Simulation summary

With PBEsol, we obtain for amorphous Ni36Al54N10 (melt-quenched) (remark: a learned potential made the glass) a shortest distance from N to the nearest N of 2.64 Å, a shortest distance from N to the nearest Ni of 1.95 Å, a shortest distance from N to the nearest Al of 1.81 Å, a shortest distance from Ni to the nearest Ni of 2.32 Å, a shortest distance from Ni to the nearest Al of 2.21 Å and a shortest distance from Al to the nearest Al of 2.46 Å.